crystal; space group; method; B0 [GPa]
Ti2NiGa3; Pmm2; r2SCAN; 137
Ni3Cu; Pmmm, No. 47; r2SCAN; 203
Sr2ScGaS5; Cmc21, No. 36; r2SCAN; 52
Sr4Nb3O10; I4/mmm, No. 139; r2SCAN; 164
TiMnFe; Imma; r2SCAN; 125
ZnSeO3·H2O; P21/c, No. 14; r²SCAN+rVV10; 35
Pd5Au; C2/m, No. 12; r2SCAN; 178
AgCoF5; C2/c, No. 15; r²SCAN+U; 35
YHf2Zn9; R-3m, No. 166; r2SCAN; 107
cubic Ti2C; -; r2SCAN; 148
Mn2O(PO4); Pnma, No. 62; r²SCAN+U; 110
LaZn3Si; I4mm, No. 107; r2SCAN; 85
Zr2RuSi2; P4/mbm, No. 127; r2SCAN; 178
BaSrGe; Pnma, No. 62; r2SCAN; 28
CaGeSeO6; P312; r2SCAN; 128
BaZr(BO3)2; R-3, No. 148; r2SCAN; 97
ScIr2Zn; P4/mmm; r2SCAN; 199
Ni6AlSi; P4/mmm, No. 123; r2SCAN; 218
sulvanite-type Cu3VTe4; -; r²SCAN+rVV10; 37
Sc2Fe3Ge; P63/mmc; r2SCAN; 121
Ti5Si3O; P63/mcm, No. 193; r2SCAN; 173
MgSnVF6; P-31c, No. 163; r²SCAN+U; 74
La2Mg4IrCu; Amm2; r2SCAN; 58
Mg2RhAu4; I4/mmm, No. 139; r2SCAN; 121